1. indium aluminum nitride InAlN₂ (space group P3m1), +1.5% uniaxial strain along [0001], other dimensions held: MS2 calculated Eg^dir 0.902 eV [lab value: Al0.5In0.5N (alloy, wurtzite, P63mc): optical gap 2.56 eV (film, sputtered on sapphire, degenerate n-type 10^20-10^21 cm-3, Burstein-Moss shifted)]
2. B₆N₅P (space group Cm), +1% biaxial strain in the (010) plane: HSE06@PBE calculated Eg^dir 3.013 eV
3. Ag2VNbO6 (space group R3): PBE0 calculated Eg^dir 3.678 eV
4. In₆TeSSe₄, ultrathin sheet: DFT-HSE06 (remark: doubtful: a label or description may not fit the structure that was computed) calculated Eg^dir 2.019 eV
5. LaYAl2O6 (space group R32), +3.6% uniaxial strain along [11-20], other dimensions held: PBE0+D3(BJ)-ATM (remark: doubtful: the cells may differ in a second way, such as a distortion that only some of them made, so their differences needn't come from the stated change) calculated Eg^dir 6.622 eV
6. CaMgSi₂O₆ diopside, -2% biaxial strain in the (001) plane: DFT-r2SCAN calculated Eg^dir 6.316 eV
7. potassium sodium chloride K₂NaCl₃ (space group P3̄m1), +0.75% biaxial strain in the (0001) plane: GW (G0W0@LDA) calculated Eg^dir 7.994 eV
8. Al6Sb5As (space group Pm), -3% uniaxial strain along [100]: DFT-r2SCAN calculated Eg^dir 0.835 eV